Computed values

cyclo[CCHCHCHCHCH]_ad + O_ad → cyclo[CCCHCHCHCH]_ad + OH_ad on the (0001) surface of Ru
functional: r2SCAN+rVV10//rev-vdW-DF2
remark: not checked against measurements
reaction energy for separately adsorbed reactants and products: 1.31 eV